{"formula": "ScZr3C3", "sg": "C2/m", "case": "dilute O solute", "xc": "r2SCAN+rVV10", "enthalpy of solution of O substituting for C [eV]": -6.60, "heat of solution of oxygen on the carbon sublattice at the solubility limit [eV]": 0.39, "relaxation volume of O on the C site [Å^3]": -4.5}
{"formula": "Sc17Ti4Ta4C21", "sg": "P-1, triclinic", "case": "O at infinite dilution", "xc": "r2SCAN meta-GGA", "enthalpy of solution of O substituting for C [eV]": -7.56, "heat of solution of oxygen on the carbon sublattice at the solubility limit [eV]": -0.71, "relaxation volume of O on the C site [Å^3]": -4.2}
{"formula": "ScZr3C2", "sg": "P-3m1, trigonal", "case": "O at infinite dilution", "xc": "r2SCAN meta-GGA", "enthalpy of solution of O substituting for C [eV]": -6.85, "heat of solution of oxygen on the carbon sublattice at the solubility limit [eV]": -0.27, "relaxation volume of O on the C site [Å^3]": -5.7}
{"formula": "Sc4Ta2C5", "sg": "P-3m1, trigonal", "case": "O at infinite dilution", "xc": "r2SCAN meta-GGA", "enthalpy of solution of O substituting for C [eV]": -8.64, "heat of solution of oxygen on the carbon sublattice at the solubility limit [eV]": -1.79, "relaxation volume of O on the C site [Å^3]": -2.1}
{"formula": "Sc3Hf2TiC4", "sg": "P-3m1, trigonal", "case": "O at infinite dilution", "xc": "r2SCAN meta-GGA", "enthalpy of solution of O substituting for C [eV]": -6.89, "heat of solution of oxygen on the carbon sublattice at the solubility limit [eV]": -0.04, "relaxation volume of O on the C site [Å^3]": -3.7}
{"formula": "ScZrC", "sg": "R-3m", "case": "dilute O solute", "xc": "r2SCAN meta-GGA", "enthalpy of solution of O substituting for C [eV]": -6.97, "heat of solution of oxygen on the carbon sublattice at the solubility limit [eV]": -0.12, "relaxation volume of O on the C site [Å^3]": -5.6}
{"formula": "LiSc2C", "sg": "P3m1, trigonal", "case": "O at infinite dilution", "xc": "r2SCAN meta-GGA", "enthalpy of solution of O substituting for C [eV]": -7.49, "heat of solution of oxygen on the carbon sublattice at the solubility limit [eV]": -0.65, "relaxation volume of O on the C site [Å^3]": -10.6}